DFT results

formula & symmetry & case & functional & volume [Å³ per atom] \\
\hline
Ru$_2$PtAl$_3$ & P4/mmm & - & PET-OMat-S (machine-learned potential) & 13.8 \\
Sc$_3$As$_2$S & Immm & - & r2SCAN+D3(BJ) & 19.2 \\
Ge$_2$S$_3$ & R$\bar{3}$ & -2% axial strain in the [0001] direction & rVV10 & 21.5 \\
MgCu$_2$GeO$_4$ & I$\bar{4}$ & - & DFT-PBEsol & 11.7 \\